First-principles data

| Crystal | Case | Theory | Remark | Result |
|---|---|---|---|---|
| amorphous InGaZnO₄ | Zn atom (neighbours O at 1.97, 1.99, 2.06 and 2.19 Å; H at 1.68 Å; nearest metal Zn at 2.75 Å; 1.68 Å from the defect) at interstitial H (charge -1; as H on metal; nearest metals Zn at 1.7 Å, Zn at 1.8 Å, In at 2.2 Å, Zn at 2.5 Å and In at 3.2 Å) | r2SCAN ΔSCF | not checked against measurements; a learned potential made the glass; usually not the lowest form at this charge; without the cell's charged background, about 0.2 eV higher per unit of positive charge | ΔBE(Zn 2p) relative to the Zn mean in the defect-free film 0.14 eV |
| amorphous mixed oxide of indium, gallium and zinc in the atomic proportions 1:1:2 | nearest metal to an H on metal at an O vacancy holding two H (charge +2) | r2SCAN ΔSCF | not checked against measurements; a learned potential made the glass; without the cell's charged background, about 0.2 eV higher per unit of positive charge; some sites include a lasting rearrangement of the glass | Zn 2p BE shift vs. the defect-free film's Zn mean (average of 4 Zn sites) 0.38 eV; Zn 2p BE shift vs. the defect-free film's Zn mean (lowest of 4 Zn sites) 0.01 eV; Zn 2p core-level shift (CLS) from the mean Zn 2p BE of the defect-free film, maximum across the 4 sites that are Zn 0.59 eV |
| amorphous In-Zn-O with In:Zn = 1:1 | Zn atom (with a share of the trapped electrons; neighbours O at 1.93, 1.95 and 2.02 Å; nearest metal In at 2.64 Å; 2.88 Å from the defect) at interstitial H (charge -1; as a hydroxyl; nearest metals Zn at 2.4 Å, Zn at 2.6 Å, Zn at 2.7 Å, Zn at 2.7 Å and Zn at 2.9 Å) | r2SCAN ΔSCF | not checked against measurements; a learned potential made the glass; it may ionize in a larger cell; metals trap two of the electrons, and in HSE06 such forms are almost never as stable as charge +1; includes a lasting rearrangement of the glass; without the cell's charged background, about 0.2 eV higher per unit of positive charge | ΔBE(Zn 2p) relative to the Zn mean in the defect-free film -0.38 eV |
| amorphous mixed oxide of indium, gallium and zinc in the atomic proportions 4:2:3 | Zn atom (neighbours O at 1.94, 1.96, 1.97 and 1.99 Å; nearest metal In at 3.07 Å; 2.01 Å from the defect) at an O vacancy (charge +2; the missing O was bonded to 1 Ga and 2 Zn; nearest metals Zn at 2.0 Å, Ga at 2.1 Å, Zn at 2.3 Å, In at 3.5 Å and Ga at 3.6 Å) | HSE06 ΔSCF on r2SCAN geometries | not checked against measurements; a learned potential made the glass; without the cell's charged background, about 0.2 eV higher per unit of positive charge | ΔBE(Zn 2p) relative to the Zn mean in the defect-free film 0.17 eV |